We ran r²SCAN on CoBeSi (P4/nmm) and found that its modulus of rigidity is 77 GPa and its E-modulus is 198 GPa. When (PH3S)(PH3Se) (R3m) is calculated with r2SCAN+D4, the volume is 13.8 Å³/atom. When Ra2CoF6 (I4/mmm) is calculated with r2SCAN+U fit to orders, Monte Carlo, the Néel temperature from energy mapping is 51 K. When VNa4O4F (P21, No. 4) is calculated with r²SCAN, the mass density is 2.53 g/cm^3, the energy relative to the most stable decomposition products is 22 meV/atom and the cohesive energy is 4.56 eV per atom. We ran r2SCAN+D4 on Zr4OCl4 (R-3m, No. 166) and found that its volume is 21.3 Å³/atom. We ran r2SCAN+rVV10 on Co4I3Br9 (R32, No. 155) and found that its volume is 32.4 Å³/atom. We ran r2SCAN+U on Co2Sr2K2O7 (P-31m, No. 162) and found that its theoretical bandgap energy is 1.95 eV. When GaBi2CsO5 (C2/m, No. 12) is calculated with r²SCAN, the magnetic moment per atom is 0.00 μB per atom. When PTeO3F3 (P41, No. 76) is calculated with r²SCAN, the formation energy from the elements is -2.14 eV per atom. We ran r2SCAN+rVV10 on ThSrBr6 (R-3, No. 148) and found that its volume is 36.3 Å³/atom. We ran r²SCAN on SrP2O4F4 (C2/c, No. 15) and found that its formation energy from the elements is -2.89 eV per atom. We ran r2SCAN+U+rVV10 on FeRb2I4 (P-1, No. 2) and found that its theoretical bandgap energy is 2.63 eV. We ran r2SCAN+rVV10 on Ba2SbBr (Fm-3m, No. 225) and found that its volume is 35.8 Å³/atom. We ran r²SCAN on BiBaO3 (Pm-3m, No. 221) and found that its mass density is 7.85 g/cm^3, its energy relative to the most stable decomposition products is 27 meV/atom, its cohesive energy is 4.54 eV per atom and its total DOS at the Fermi energy is 0.16 per eV per atom. Experiment gives BiBaO3 (orthorhombic) a density of 7.88 g/cm³. We ran HSE on TiK2S3 (Amm2, No. 38) and found that its theoretical bandgap energy is 2.31 eV. When AlOSCl5 (P21/m, No. 11) is calculated with r2SCAN+D4, the volume is 29.5 Å³/atom. We ran GGA-PBE on Sc5B4N3 (P-3m1, No. 164) and found that its theoretical bandgap energy is 0.00 eV. When NaTlO2 (I41/amd) is calculated with AFQMC on cohesion (with the RPA's size correction), the atomisation energy per atom calculated with AFQMC is 3.43 eV per atom and the proportion of the cohesion energy arising from correlation effects is 56 %. When SmLaAsTe (P21/m, No. 11) is calculated with GGA-PBE, the formation energy from the elements is -1.59 eV per atom. When V3MnN4 (Pm-3m, No. 221) is calculated with r²SCAN, the mass density is 6.09 g/cm^3, the energy relative to the most stable decomposition products is 114 meV/atom, the cohesive energy is 5.60 eV per atom and the total DOS at the Fermi energy is 0.61 per eV per atom. We ran r2SCAN+rVV10 on Mo20La3Na3S46 (Pm, No. 6) and found that its formation energy from the elements is -1.14 eV per atom. When BaCuN (C2/c) is calculated with r2SCAN+rVV10, the B0 is 61 GPa. We ran r²SCAN on Ba2BiF (Pnma) and found that its magnetic moment per atom is 0.00 μB per atom. We ran r²SCAN on SrLi2SiO4 (P3121, No. 152) and found that its formation energy from the elements is -2.90 eV per atom.